First-principles data

initially bare Mo(110), after adsorbing 7.2 F per nm², removal of one surface atom as MoF4(g), 0.84 nm² cell by r²SCAN+rVV10 (remark: not checked against measurements; an upper bound) -> removal energy (at the easiest site found, with any ligands taken from the surface) 7.93 eV
initially bare RuAl(110), after adsorbing 16.0 F per nm², removal of one surface atom as Ru(g), 1.00 nm² cell by rev-vdW-DF2//r²SCAN+rVV10 (remark: not checked against measurements; a rebuilt layer, which a real surface needn't reach; an upper bound; r2SCAN+rVV10's magnetism here may be an artefact) -> removal energy (at the easiest site found, with any ligands taken from the surface) 7.07 eV
rearranged form of bare monoclinic HfO2(001), after replacing 5.7 O per nm² by 2 Cl each, removal of one surface atom as HfCl4(g), 1.05 nm² cell by rev-vdW-DF2//r²SCAN+rVV10 (remark: not checked against measurements; a rebuilt layer, which a real surface needn't reach; an upper bound) -> removal energy (at the easiest site found, with any ligands taken from the surface) 2.55 eV
H-adsorbed Ge(100) (θ = 1.6 H/nm², clean starting surface: p(2×2), buckled dimers), removal of one surface atom as GeH(g), cell area 1.28 nm² by r²SCAN+rVV10 (remark: not checked against measurements; an upper bound) -> removal energy (at the easiest site found, with any ligands taken from the surface) 5.34 eV